DFT results

r²SCAN+rVV10 shifted to the HSE06 gap gives C4H4BrN2O3Rb (P2_1/c, #14) a refractive index at 589 nm (at 64° from c) of 1.56, a refractive index at 589 nm (at 23° from a) of 1.76 and a refractive index at 589 nm (along b) of 1.80.
r²SCAN shifted to the HSE06 gap predicts that Ca2AgBiS4 (Fmm2) has a refractive index at 589 nm (along a) of 3.51, a refractive index at 589 nm (along b) of 3.18 and a refractive index at 589 nm (along c) of 3.51.
r²SCAN+rVV10 shifted to the HSE06 gap gives HgNbBr6 (C2/m, #12) a refractive index at 589 nm (along b) of 2.33, a refractive index at 589 nm (at 34° from c) of 2.65 and a refractive index at 589 nm (at 54° from a) of 7.24.
r²SCAN+U shifted to the HSE06 gap gives Sr6ScCr(BO3)6 (R-3, #148) a refractive index at 589 nm (across c) of 1.75 and a refractive index at 589 nm (along c) of 1.77.
r²SCAN+rVV10 shifted to the HSE06 gap gives PtGa2Br8 (C2/m, #12) a refractive index at 589 nm (at 30° from c) of 1.95, a refractive index at 589 nm (along b) of 1.98 and a refractive index at 589 nm (at 35° from a) of 2.14.
r²SCAN shifted to the HSE06 gap gives CsNa(NH2)2 (P3_221, #154) a refractive index at 589 nm (across c) of 1.64 and a refractive index at 589 nm (along c) of 1.69.
r²SCAN shifted to the HSE06 gap gives RbCdZrF7 (Cmcm, #63) a refractive index at 589 nm (along a) of 1.50, a refractive index at 589 nm (along b) of 1.50 and a refractive index at 589 nm (along c) of 1.49.
r²SCAN+rVV10 shifted to the HSE06 gap predicts that C16H26Co2O4P2 (P-1) has a refractive index at 589 nm (at 36° from a) of 1.74, a refractive index at 589 nm (at 39° from b) of 1.82 and a refractive index at 589 nm (at 48° from c) of 1.89.
r²SCAN+rVV10 shifted to the HSE06 gap gives C12H9Cl3N2Sn (P-1) a refractive index at 589 nm (perpendicular to the bc plane) of 1.66, a refractive index at 589 nm (at 25° from b) of 1.96 and a refractive index at 589 nm (at 41° from c) of 2.71.
r²SCAN+rVV10 shifted to the HSE06 gap predicts that Sr3B2Se6 (C2/c, #15) has a refractive index at 589 nm (at 41° from a) of 2.17, a refractive index at 589 nm (at 28° from c) of 2.43 and a refractive index at 589 nm (along b) of 2.44.
r²SCAN+rVV10 shifted to the HSE06 gap predicts that TlYTe2 (R-3m, #166) has a refractive index at 589 nm (across c) of 3.34 and a refractive index at 589 nm (along c) of 3.43.
r²SCAN+U shifted to the HSE06 gap gives MnFeO3 (Ibca, #73) a refractive index at 589 nm (along a) of 2.44, a refractive index at 589 nm (along b) of 2.45 and a refractive index at 589 nm (along c) of 2.41.
r²SCAN+U shifted to the HSE06 gap predicts that Ca2NbMoO6 (C2/m, #12) has a refractive index at 589 nm (nearly perpendicular to the bc plane) of 2.58, a refractive index at 589 nm (at 40° from b) of 2.67 and a refractive index at 589 nm (at 40° from c) of 2.71.
r²SCAN shifted to the HSE06 gap + SOC predicts that Bi3SbSe6 (P2_1/m, #11) has a refractive index at 589 nm (along c) of 4.62, a refractive index at 589 nm (along b) of 4.94 and a refractive index at 589 nm (perpendicular to the bc plane) of 5.21.
r²SCAN+rVV10 shifted to the HSE06 gap gives Ba2SnSe2S2 (P21/m) a refractive index at 589 nm (along b) of 2.38, a refractive index at 589 nm (perpendicular to the bc plane) of 2.41 and a refractive index at 589 nm (along c) of 2.52.
r²SCAN shifted to the HSE06 gap gives Ba2NbWN5 (Cmc21) a refractive index at 589 nm (along a) of 2.85, a refractive index at 589 nm (along b) of 2.72 and a refractive index at 589 nm (along c) of 2.48.
r²SCAN shifted to the HSE06 gap gives Na2Zn3F8 (C2/m, #12) a refractive index at 589 nm (nearly perpendicular to the bc plane) of 1.41, a refractive index at 589 nm (at 4° from c) of 1.42 and a refractive index at 589 nm (along b) of 1.43.
r²SCAN shifted to the HSE06 gap gives BaReH9 (Cmcm) a refractive index at 589 nm (along a) of 1.94, a refractive index at 589 nm (along b) of 1.95 and a refractive index at 589 nm (along c) of 1.98.
r²SCAN+rVV10 shifted to the HSE06 gap predicts that K2InPuBr6 (P2_1/c, #14) has a refractive index at 589 nm (at 5° from c) of 1.88, a refractive index at 589 nm (nearly perpendicular to the bc plane) of 1.89 and a refractive index at 589 nm (along b) of 1.90.
r²SCAN shifted to the HSE06 gap + SOC predicts that LaBi2TaO7 (Imma, #74) has a refractive index at 589 nm (along a) of 2.61, a refractive index at 589 nm (along b) of 2.55 and a refractive index at 589 nm (along c) of 2.52.
r²SCAN shifted to the HSE06 gap predicts that NdPuZn2Sb2O2 (P4mm, #99) has a refractive index at 589 nm (across c) of 3.86 and a refractive index at 589 nm (along c) of 3.78.
r²SCAN+rVV10 shifted to the HSE06 gap predicts that BaLaInS4 (P2_1/m, #11) has a refractive index at 589 nm (along b) of 2.41, a refractive index at 589 nm (at 51° from c) of 2.45 and a refractive index at 589 nm (at 33° from a) of 2.49.
r²SCAN shifted to the HSE06 gap gives KCoTiS3 (P2_1/m, #11) a refractive index at 589 nm (along b) of 2.73, a refractive index at 589 nm (at 49° from a) of 3.40 and a refractive index at 589 nm (at 26° from c) of 2.66.
r²SCAN+U shifted to the HSE06 gap predicts that Li3Fe2TiO6 (P-1) has a refractive index at 589 nm (at 49° from c) of 0.01, a refractive index at 589 nm (at 33° from b) of 2.09 and a refractive index at 589 nm (at 30° from a) of 2.29.
r²SCAN shifted to the HSE06 gap predicts that Na3LiSn2O6 (C2/m, #12) has a refractive index at 589 nm (perpendicular to the ab plane) of 1.76, a refractive index at 589 nm (along b) of 1.81 and a refractive index at 589 nm (along a) of 1.82.
r²SCAN+U shifted to the HSE06 gap predicts that Pb2NiPdO6 (R3, #146) has a refractive index at 589 nm (across c) of 2.69 and a refractive index at 589 nm (along c) of 2.83.
r²SCAN shifted to the HSE06 gap gives Sr2PdMoO6 (C2/m) a refractive index at 589 nm (at 7° from a) of 2.33, a refractive index at 589 nm (along b) of 2.62 and a refractive index at 589 nm (nearly perpendicular to the ab plane) of 2.65.
r²SCAN+rVV10 shifted to the HSE06 gap predicts that CeHBrCl (P-6m2, #187) has a refractive index at 589 nm (across c) of 1.91 and a refractive index at 589 nm (along c) of 1.81.
r²SCAN shifted to the HSE06 gap gives MgSnP14 (Pnma, #62) a refractive index at 589 nm (along a) of 3.11, a refractive index at 589 nm (along b) of 3.63 and a refractive index at 589 nm (along c) of 3.31.
r²SCAN+rVV10 shifted to the HSE06 gap gives C5H10ClNO (P2_12_12_1, #19) a refractive index at 589 nm (along a) of 1.59, a refractive index at 589 nm (along b) of 1.73 and a refractive index at 589 nm (along c) of 1.57.
r²SCAN shifted to the HSE06 gap + SOC gives NaSrBiCl6 (P-31c) a refractive index at 589 nm (across c) of 1.94 and a refractive index at 589 nm (along c) of 1.90.
r²SCAN shifted to the HSE06 gap gives RbLiBaF4 (Cmcm, #63) a refractive index at 589 nm (along a) of 1.51, a refractive index at 589 nm (along b) of 1.52 and a refractive index at 589 nm (along c) of 1.51.